When the reaction O-[C3H9Si]* + Hf(MeCp)2Me2 → O-Hf(MeCp)2Me* + [C3H9Si]Me (Hf(MeCp)2Me2 = dimethylbis(methylcyclopentadienyl)hafnium) at a full inhibitor layer of (dimethylamino)trimethylsilane (bound by SiMe3(NMe2) + H* → SiC3H9* + C2H7N; 2.8 per nm²), less one molecule per cell, on amorphous SiO₂ film surface with an areal OH density of 4.1/nm² (at a gas pressure of 10 Pa, in a 1.45 nm² simulation cell) is calculated with transition-state theory on ωB97M-V//r2SCAN+rVV10 (remark: not checked against measurements; a higher saddle may lie on the way; from a constrained structure, not a true saddle; one patch of a glass that a learned potential made; the slab has a lower form; with estimated vibrations), the common logarithm of the net per-site reaction rate in s⁻¹ at 150 °C, competition from other reactions ignored is -31.6, the common logarithm of the net per-site reaction rate in s⁻¹ at 250 °C, competition from other reactions ignored is -26.0 and the common logarithm of the net per-site reaction rate in s⁻¹ at 350 °C, competition from other reactions ignored is -22.2.